Computed values

With r2SCAN+rVV10, we obtain for trigonal HfZn4P4 in P-3m1, no. 164 a cell volume per atom of 18 A^3/atom. With HSE06, as a correction to r2SCAN+rVV10, we obtain for a (001) slab of tetragonal Pb2ThO4 in I4/mmm, no. 139 (against: GaAs) an ionization energy I from DFT-HSE06 of 4.74 eV and an electron affinity (EA) from the HSE06 hybrid functional of 1.89 eV. With DFT (r2SCAN), we obtain for hexagonal ZrNiPd2 in P6_3/mmc, no. 194 a cell volume per atom of 15 A^3/atom. Calculations on a (100) slab of monoclinic InTeI in P2_1/c, no. 14 with r2SCAN+rVV10 yield an ionization potential (IP) of 6.3 eV. Calculations on rhombohedral Mg2HfTi2CN4 in R-3m, no. 166 with DFT (r2SCAN) yield a shear modulus of 163 GPa and an E of 390 GPa. Calculations on rhombohedral strontium orthoborate in R-3c, no. 167 with r2SCAN+rVV10 yield an incompressibility of 86 GPa. With r2SCAN+rVV10, we obtain for monoclinic KNbN2 in C2/c, no. 15 an incompressibility of 38 GPa. With DFT (r2SCAN), we obtain for tetragonal NpOTe in P4/nmm, no. 129 a cell volume per atom of 23 A^3/atom.